Q: What does LDA on PBEsol geometries give for random substitution of silicon by cobalt in Co₂Si (Pnma) (6.2 per 100 lattice sites, or 19% of the Si sites, begun with parallel moments) (remark: any ferromagnetism of this host is weak, and may not be real)?
A: The average magnitude of the atomic magnetic moments is 0.47 Bohr magnetons and the largest absolute magnetic moment on any atom is 1.62 Bohr magnetons.

Q: What does HSE06 ΔSCF give for a Si atom (bonded to 3 Si at 2.35 to 2.37 Å; 0.0 Å from the defect's centre; 0.6 Å into the Si0.75Ge0.25 from the interface) at a Si dangling bond (backed by three Si, a centre of the Pb family) (charge -1; 0.6 Å into the Si0.75Ge0.25 from the interface) in a stack of SiO₂/Si₀.₇₅Ge₀.₂₅(110) system with the in-plane lattice parameter fixed to that of Si (remark: atoms' shifts narrowly missed their lab check; one small model of the interface; the frozen core made Si's shifts 12% too large in test molecules)?
A: The Si 2p binding energy minus its average over interior sites of the Si₀.₇₅Ge₀.₂₅ without the defect is -1.54 eV.

Task: estimate the r2SCAN+rVV10//rev-vdW-DF2 result for adsorbed CH₃CCH on Al-terminated Ni₂Al₃(101̄1) (remark: the same calculation in rev-vdW-DF2 missed its lab check on binding energies).
Answer: free energy of adsorption with harmonic vibrational contributions at 200 °C and 10 Pa -1.49 eV, free energy of adsorption with harmonic vibrational contributions at 300 °C and 10 Pa -1.21 eV and free energy of adsorption with harmonic vibrational contributions at 400 °C and 10 Pa -0.94 eV

Q: What does r2SCAN + T-matrix and Boltzmann transport give for substitutional sodium (NaGe) in Ge-I (charge -3, Na relaxed off the site, like an interstitial beside a vacancy, no free-carrier scattering, 1e20 defects/cm³) (remark: this method missed its lab check on dopants that give free carriers; rough, as an atom is too loosely held to be harmonic)?
A: The average phonon-defect relaxation rate 1/τ at 0.5 THz, force-constant change only is 0.25 ns⁻¹, the average phonon-defect relaxation rate 1/τ at 1 THz, force-constant change only is 6.0 ns⁻¹, the average phonon-defect relaxation rate 1/τ at 1.5 THz, force-constant change only is 170 ns⁻¹, the average phonon-defect relaxation rate 1/τ at 2 THz, force-constant change only is 130 ns⁻¹, the average phonon-defect relaxation rate 1/τ at 3 THz, force-constant change only is 100 ns⁻¹ and the average phonon-defect relaxation rate 1/τ at 4 THz, force-constant change only is 190 ns⁻¹.

Task: estimate the optB88-vdW//rev-vdW-DF2 result for the reaction CH2C(OH)CHCO* → CH2C(O)CHCO* + H* on Rh(100) (remark: the same calculation in rev-vdW-DF2 missed its lab check).
Answer: activation energy (Ea) relative to the adsorbed reactant state 0.48 eV and saddle-point energy with respect to the gaseous reactant -2.88 eV

Q: What does rev-vdW-DF2 on r2SCAN+rVV10 geometries give for the reaction Hf-N + H2 → Hf-H + H-N of one molecule with one Hf-N bond in Hf₂Si₂O₅N₂ with an amorphous structure (at one 2.41 Å bond picked as typical, with the attacked Hf bonded to 5 O and 3 N, and the leaving N to 2 Si and 2 Hf at angles of 90°, 97° and 129° to the bond) (remark: not checked against measurements; a learned potential made the glass; the search is unsure in glasses with a metal)?
A: The energy of the pre-reaction complex relative to the gas-phase molecule and the bare glass is 0.49 eV.

Q: What does optB88-vdW//rev-vdW-DF2 give for the reaction Hf(CH3)2(Cp)* → Hf(CH3)2* + (Cp)* on Hf/N-terminated HfN(100) (remark: this method puts whole depositions too far uphill)?
A: The reaction energy for separately adsorbed reactants and products is 0.48 eV.

Q: What does r2SCAN+rVV10 give for the reaction O-H* + O-Ni(C5H5)* → (O)2Ni* + CpH (later ligand exchange; following O-H* + NiCp2 → O-Ni(C5H5)* + CpH; the grafted Ni is bonded to one O and one OH of the surface) on amorphous SiO₂ with 4.1×10¹⁴ OH/cm² (1.45 nm² cell) (remark: one patch of a glass that a learned potential made)?
A: The net Bader charge of the reacting O atom at the saddle point is -1.45 e, the net Bader charge of the reacting H atom at the saddle point is 0.40 e and the net Bader charge of the reacting Ni atom at the saddle point is 1.15 e.

Task: estimate the RPBE//rev-vdW-DF2 result for the reaction Co(acac)2(g) + 2 SiH4(g) → CoSi2(s) + 2 CH3CCH(g) + 2 HCHO(g) + 2 CO(g) + 5 H2(g) (acac: acetylacetonate) (remark: this method missed its lab check, putting depositions too far uphill).
Answer: ΔE_elec of reaction 5.80 eV, reaction free energy at 200 °C with each gas at 1 bar -0.56 eV, reaction free energy at 300 °C with each gas at 1 bar -1.71 eV and reaction free energy at 400 °C with each gas at 1 bar -2.86 eV

Task: estimate the DD-PBE0 on HSE06 geometries result for a hydrogen–nitrogen defect pair (Hᵢ–N_O) in θ-Al₂O₃ (charge +1, spin 1/2, on the O site with 3 Al at a mean 1.79 Å, about C1 symmetry, nucleus: Al with 3 O at 1.75 to 1.79 Å and 1 N at 1.83 Å, 1.83 Å from the atom with the most spin) (remark: this charge is never the stable one).
Answer: ²⁷Al CQ 5.80 MHz and spin density integrated over the atom's Voronoi cell 0.004 electrons

Task: estimate the rev-vdW-DF2 result for the reaction Cu(hfac)2* → Cu(hfac)* + hfac* on Al/Cu-terminated η2-CuAl(001) (axes b < c < a) (hfac: hexafluoroacetylacetonate) (remark: this method puts whole depositions too far uphill).
Answer: reaction energy for separately adsorbed reactants and products -1.48 eV

Q: What does optB88-vdW//rev-vdW-DF2 give for SiH3N(CH3)2 adsorbed on Ni/Si-terminated NiSi(111) precovered with 3.5 N(CH3)2 per nm² (1.16 nm² cell) (remark: the same calculation in rev-vdW-DF2 missed its lab check on clean surfaces; an adsorbed state may be short-lived)?
A: The adsorption energy (negative values indicate binding) is -0.53 eV.

Task: estimate the r2SCAN + harmonic transition-state theory result for chlorine diffusing interstitially in RuTi (Pm3̄m) (under 1 bar each of HCl and H2, as if the solution stayed dilute and no compound formed) (remark: not checked against measurements).
Answer: log10 permeability in atoms/(m·s) at 100 °C -81.8, log10 permeability in atoms/(m·s) at 400 °C -37.7 and log10 permeability in atoms/(m·s) at 800 °C -17.2

Q: What does r2SCAN meta-GGA give for ZrN (Fm-3m) (in tension along [111], other stresses relaxed) (remark: past the first instability in r2SCAN)?
A: The bond distance r_Zr–N (bond with the largest elongation, ε_tensile = 35%) is 2.532 angstrom, the bond distance r_Zr–N (bond with the largest elongation, ε_tensile = 37.5%) is 2.556 angstrom, the bond distance r_Zr–N (bond with the largest elongation, ε_tensile = 40%) is 2.581 angstrom, the bond distance r_Zr–N (bond with the largest elongation, ε_tensile = 42.5%) is 2.603 angstrom, the bond distance r_Zr–N (bond with the largest elongation, ε_tensile = 45%) is 2.627 angstrom and the bond distance r_Zr–N (bond with the largest elongation, ε_tensile = 47.5%) is 2.648 angstrom.

Task: estimate the r2SCAN molecular dynamics result for the recoil ejection of SiF from the surface of Si0.5Ge0.5(100)-(2×1), with one H on each dimer atom, then modified (H replaced by F: 1.6 per nm²) (kick along the outward normal to the group SiF as a whole, which has 1 Si-Si and 2 Si-Ge bonds to the surface and whose Si lies 1.55 Å below the highest atom, 1.22 nm² cell at 0 K) (remark: not checked against measurements; the threshold for a recoil of one of its atoms alone could be quite different).
Answer: threshold energy for recoil ejection 7.67 eV and threshold recoil energy normalized to the frozen-atom removal energy 1.27

Q: What does r2SCAN+rVV10 give for the reaction Si-O + H2S → Si-SH + H-O of one molecule with one Si-O bond in SiO₂ (amorphous, Si:OH = 6:1, model formula Si₃₆O₇₅H₆) (at one 1.61 Å bond picked for a low transition state, with the attacked Si bonded to 4 O, and the leaving O to 2 Si at an angle of 140° to the bond, with the molecule beside it, before it reacts) (remark: the glass is a bond-switching model)?
A: The Si–O distance (attacked atom to leaving atom) is 1.61 angstrom, the interatomic distance from the attacked Si center to the S of the reacting molecule is 3.61 angstrom, the interatomic distance between the reacting molecule's S and the migrating H is 1.34 angstrom and the distance d(O–H) between the leaving and transferred atoms is 2.97 angstrom.

Q: What does HSE06 hybrid DFT give for interstitial O near the interface of HfO2 on Si(001) (0.6 Å into the Si from interface 1, the upper (001) face of Si against HfO2, bonded to 2 Si at charge 0, bonded to 1 Hf + 1 Si at charge -2) (remark: one site in one model; one charge is only metastable; not converged with the cell's size; its depth differs with its charge; this method missed its lab check; includes rebonding)?
A: The mass-weighted atomic displacement on charge capture or emission, ΔQ (0/-2) is 11.2 amu^½ Å.

Q: What does TASK give for an O vacancy near the interface of amorphous HfO2 on amorphous SiO2 (1.5 Å into the amorphous SiO2 from interface 1) (remark: one site in one model; shallow levels aren't counted)?
A: The most stable defect charge state with the Fermi energy at the amorphous HfO₂ valence-band edge is 2 e and the stable charge state with the Fermi level at the conduction band minimum of a-HfO₂ is 0.00 e.

Q: What does HSE06 on r2SCAN+rVV10 geometries give for tetragonal (P42/nmc) Hf0.5Zr0.5O2 with Mg on 6.25% of the cation sites and Nb on 12.5% of the cation sites (stress-free, one quasi-random Hf13Zr13Nb4Mg2O64 cell) (remark: the same calculation in r2SCAN+rVV10 missed its lab check; the tetragonal cell is distorted, and is tetragonal only on average)?
A: The energy difference from the polar Pca2_1 phase, E − E(Pca2_1) is 31.8 meV per formula unit.

Q: What does r2SCAN meta-GGA give for interstitial He in IrSi (Pnma) (under 1 bar of He, if no compound forms) (remark: not checked against measurements)?
A: The common logarithm of the equilibrium He-to-host atom ratio in solid solution at 100 °C is -54.7, the common logarithm of the equilibrium He-to-host atom ratio in solid solution at 400 °C is -33.4 and the common logarithm of the equilibrium He-to-host atom ratio in solid solution at 800 °C is -23.5.

Task: estimate the RPBE//rev-vdW-DF2 result for O₂_ads → 2 O_ads on Ru(0001) (CH₃ precoverage = 5.9 nm⁻²) (1.02 nm² cell) (remark: any barrier to entering the layer is left out).
Answer: saddle-point energy with respect to the gaseous reactant -1.52 eV

Task: estimate the r2SCAN+rVV10 result for SiMe3(NHSiMe3) adsorbed on Si(111), with one Cl on each top Si atom (coverage 0.87 per nm², intact).
Answer: surface deformation energy 0.00 eV, adsorbate deformation energy 0.03 eV, interaction energy of the deformed adsorbate and surface -0.47 eV and ΔEc,nl on adsorption (nonlocal dispersion term) -0.37 eV

Q: What does rev-vdW-DF2//r2SCAN+rVV10 give for the etch step *GaF3 + HCl(g) → *GaF3-Cl + H (on 1 O), where Cl is shared with Ga (HCl splitting its H-Cl bond) on beta-Ga₂O₃(010) bearing 2.9 terminal F/nm² and 8.7 bridging F/nm² after fluorination (1.37 nm² cell) (remark: not checked against measurements; the surface is metastable, as it has a lower form)?
A: The reactant adsorption energy (negative if bound) is -0.62 eV and the ΔE of the same dissociation, separated reactants to lowest-energy product found, bonding not necessarily as in the equation is -0.90 eV.

Task: estimate the RPBE//r2SCAN+rVV10 result for the reaction Zr* + 4 F* + 3 Htfac(g) → Zr vacancy + ZrF(tfac)3(g) + 3 HF(g) (tfac = trifluoroacetylacetonate) at a top Zr atom (originally bonded to 6 F) on (100) surface of β-ZrF₄ (1.54 nm² cell) (remark: r2SCAN+rVV10 missed its lab check on which materials etch).
Answer: overall reaction energy, normalized per atom removed 1.68 eV